When the isolated neutral Ar–Hf diatomic system (lowest potential curve found, separated-atom asymptote set to zero) is calculated with scalar-relativistic CCSD(T) (remark: not checked against measurements; lacks spin-orbit coupling, which matters here), the interaction potential at an internuclear distance of 2.8 Å is 0.352 eV, the interaction potential at an internuclear distance of 3 Å is 0.241 eV, the interaction potential at an internuclear distance of 3.25 Å is 0.120 eV and the interaction potential at an internuclear distance of 3.5 Å is 0.054 eV.
We ran B2GP-PLYP-D3(BJ)//ωB97X-D3(BJ) on gaseous Mo(OAc)2 (name: bis(acetato)molybdenum) (remark: not checked against measurements; spin-contaminated) and found that its E(neutral) − E(anion) with both at the neutral equilibrium geometry is 0.01 eV.
We ran a collision-limit estimate on ωB97M-V//PBE0-D3(BJ) on the gas-phase reaction GeMe3(OSiH3) → GeMe2(OSiH3) + Me (remark: not checked against measurements) and found that its log10(k∞,max/s⁻¹) at 200 °C is -18.7, its log10(k∞,max/s⁻¹) at 300 °C is -12.2 and its log10(k∞,max/s⁻¹) at 400 °C is -7.7.
We ran r2SCAN+rVV10 on a Pca2_1 HfO$_2$ (111) slab in vacuum (4 cation layers) (polar c axis, F⁻ adsorption on the positive face and F-for-O substitution on the negative face, 1 of each per 45 Å² surface cell) (remark: not checked against measurements) and found that its relative change in interlayer spacing from the bulk value for cation layers 1 and 2 (layer 1 at the positive face of the polarisation) is 0.1 %, its relative change in interlayer spacing from the bulk value for cation layers 2 and 3 (layer 1 at the positive face of the polarisation) is 0.1 % and its relative change in interlayer spacing from the bulk value for cation layers 3 and 4 (layer 1 at the positive face of the polarisation) is -0.4 %.
We ran r2SCAN on an O atom (bonded to 2 In and 1 Ga; 3.41 Å from the defect) at an O vacancy (charge +2; the missing O was bonded to 2 In, 1 Ga and 1 Zn; nearest metals In at 2.1 Å, Zn at 2.4 Å, Ga at 2.4 Å, In at 2.7 Å and In at 3.5 Å) in a-InGaZnO (In:Ga:Zn = 2:1:1) (remark: not checked against measurements; a learned potential made the glass; the structure isn't a minimum in HSE06; without the cell's charged background, about 0.2 eV higher per unit of positive charge; with the core hole its sign may differ) and found that its initial-state O 1s binding energy relative to the average for oxygen in the defect-free film is 0.26 eV and its change in the atom's initial-state O 1s binding energy on introducing the defect is 0.52 eV.
We ran HSE06-D3//r2SCAN+rVV10 on trimethylchlorosilane adsorbed on clean AlN(10$\bar{1}$0) (adsorbed as the whole molecule, 1.08 per square nanometre) (remark: not checked against measurements; at best metastable, as a reacted form is lower in r2SCAN+rVV10) and found that its ΔE$_{ads}$ (negative means binding) is -1.24 eV.
We ran rev-vdW-DF2 on the reaction Al(N(CH3)2)(Cp)* → Al(N(CH3)2)* + (Cp)* on Al-terminated Al3Ti(110) (remark: the saddle has no imaginary mode on a rigid slab) and found that its d$_{TS}$(Al-C), breaking bond is 4.17 Å, its transition-state net Bader charge of the adsorbate is -1.18 e and its ZPE difference between transition state and initial state is -0.05 eV.
We ran LAK on r2SCAN geometries on an H atom (of a hydroxyl; nearest O at 0.969 and 2.54 Å; its O has Ga at 1.99 Å (which has 4 O), Zn at 2.03 Å (4 O), Zn at 2.15 Å (4 O)) at interstitial H (charge +1; as a hydroxyl; nearest metals Ga at 2.4 Å, Zn at 2.4 Å, Zn at 2.6 Å, Ga at 3.2 Å and Zn at 3.4 Å) in a-InGaZnO (In:Ga:Zn = 1:3:6) (remark: such values missed their lab check, which had only other elements; a learned potential made the glass) and found that its ²H NMR quadrupolar coupling parameter C_Q is 0.293 MHz and its quadrupole asymmetry parameter η is 0.03.
We ran r2SCAN on an O atom (bonded to 3 In and 1 Ga; 2.57 Å from the defect) at an O vacancy (charge +2; the missing O was bonded to 2 In and 2 Ga; nearest metals Ga at 2.0 Å, In at 2.4 Å, In at 3.0 Å, Ga at 3.1 Å and In at 3.3 Å) in amorphous In-Ga oxide (In:Ga = 1:5) (remark: such values missed their lab check; a learned potential made the glass; includes a lasting rearrangement of the glass; the sign means little, as η is near 1) and found that its electric quadrupole coupling constant C_Q of the O-17 nucleus is -3.42 MHz and its quadrupole asymmetry parameter η is 0.99.
We ran B2GP-PLYP-D3(BJ)//ωB97X-D3(BJ) on the gas-phase dissociative ionization e⁻ + HfMeF2 → HfMeF + F⁺ + 2 e⁻ (remark: not checked against measurements; the spin-orbit correction may lower a closed shell slightly too much) and found that its 0 K thermochemical threshold energy is 24.20 eV.
When a free-standing (100) film of 12 cation layers cut from tetragonal (P42/nmc) ZrO2 (indexed on a 3.6 × 3.6 × 5.2 Å cell, bare) is calculated with r2SCAN+rVV10 (remark: not checked against measurements), the average Bader charge on the cations of cation plane 1, counting inwards from the surface (mean of the two sides) is 2.62 e, the average Bader charge on the cations of cation plane 2, counting inwards from the surface (mean of the two sides) is 2.65 e, the average Bader charge on the cations of cation plane 3, counting inwards from the surface (mean of the two sides) is 2.66 e, the average Bader charge on the cations of cation plane 4, counting inwards from the surface (mean of the two sides) is 2.69 e, the average Bader charge on the cations of cation plane 5, counting inwards from the surface (mean of the two sides) is 2.68 e and the average Bader charge on the cations of cation plane 6, counting inwards from the surface (mean of the two sides) is 2.69 e.
We ran harmonic transition-state theory on r2SCAN+rVV10//rev-vdW-DF2 on the reaction HCN* → CH* + N* on Si-terminated ZrSi2(021) (axes c < a < b) (remark: the same calculation in rev-vdW-DF2 missed its lab check on barriers) and found that its decadic logarithm of the forward rate coefficient in s⁻¹ at 200 °C is -1.0, its decadic logarithm of the forward rate coefficient in s⁻¹ at 300 °C is 1.6, its decadic logarithm of the forward rate coefficient in s⁻¹ at 400 °C is 3.3, its log10 of the reverse reaction rate per site in s⁻¹ at unit coverages and 300 °C is -9.6 and its log10 of the reactive uptake coefficient per gas-surface collision at T = 300 °C is -0.1.